First-principles data

r2SCAN meta-GGA gives Na substituting for Ga in beta-gallium oxide in C2/m (q = -2, 6-fold coordinated Ga site, host Ga–O bond lengths 1.94–2.07 Å) (remark: such values missed their lab check, which had only other elements) an initial-state Ga 2p core-level shift (CLS) in binding energy vs. pristine bulk, mean over 2 atoms 3.0 Å from the defect centre of -0.95 eV, an initial-state Ga 2p core-level shift (CLS) in binding energy vs. pristine bulk, mean over 2 atoms 3.1 Å from the defect centre of -0.87 eV, a ΔEB(Ga 2p) w.r.t. perfect bulk (initial-state approx., 1 atom, 3.2 Å from defect center) of -0.74 eV, an initial-state Ga 2p core-level shift (CLS) in binding energy vs. pristine bulk, mean over 2 atoms 3.3 Å from the defect centre of -0.84 eV and a ΔEB(Ga 2p) w.r.t. perfect bulk (initial-state approx., 1 atom, 3.4 Å from defect center) of -0.89 eV.
optB88-vdW//rev-vdW-DF2 predicts that the reaction Mo(CH2CHCH2)Cp(CO)2* → Mo(cyclo[CCHCHCHCH])(CH2CHCH2)(CO)2* + H* on Mo(321) (remark: this method puts whole depositions too far uphill) has a reaction energy relative to isolated adsorbed species, without coadsorbate interactions of -0.84 eV.